According to PBE, Hg5Se2Te3 (Imm2) has an E_form of -0.17 eV atom⁻¹.

According to r2SCAN+D4, HgMg4ZnS4Se2 (Cm, monoclinic) (remark: doubtful: it includes the strain energy of another functional's geometry) has a ΔH_mix relative to HgZn5S4Se2 (Cm) and HgMg5S4Se2 (Cm) of 12.25 meV/atom.

At the PBEsol level, Mg6SiSn2 (Immm, orthorhombic) (remark: doubtful) shows a Hill-averaged shear modulus G_H of 31.70 GPa, an E_VRH of 77.78 GPa, a Hill-averaged Poisson ratio of 0.227, an isotropic aggregate V_P of 5.326 km s⁻¹, an isotropic aggregate V_S of 3.165 km s⁻¹ and a Debye temperature derived from elastic moduli of 361.8 K.

At the optB88-vdW level, a neutral Pt monovacancy in L11 PtCu (R-3m, rhombohedral) (32-atom cell, Pt-rich) (remark: doubtful: it includes the strain energy of another functional's geometry) shows a defect formation enthalpy ΔH_f of 1.69 eV.

At the PET-OMat-S (machine-learned potential) level, w-boron nitride(10-10) (6.6 Å film) shows a surface energy per unit area of -0.58 J/m².

According to TPSS, O substituting for C in Zr2TaC (P63/mmc) (25% O) has a D(E) averaged from about 0.4 eV below to about 0.4 eV above E_F of 0.818 states/eV per atom.

According to PBE, a 2D form of Ga3SeS2 has an ionization energy of 5.91 eV.

According to PBEsol, Cu3AlIn2O6(010) (C2/m, monoclinic) (4.7 Å film) has an ionization energy of 4.28 eV.